Calculated properties

clean Co(0001) surface, surface Co atom (bonded to 9 Co, and to Mo of the adsorbate; 0.2 Å below the adsorbate-free surface's top heavy atom) beside the adsorbed product of the step MoF6 → MoF5* + F*, coverage 1.19 per nm² by r2SCAN on r2SCAN+rVV10 geometries (remark: the product may have lower forms) → Bader effective charge of cobalt in the ground state -0.14 e, net Bader charge of the core-ionized cobalt atom, core-hole charge included -0.21 e, Co atomic spin moment (ground state) 1.62 μB, site-resolved Co spin moment after core-hole creation 0.30 μB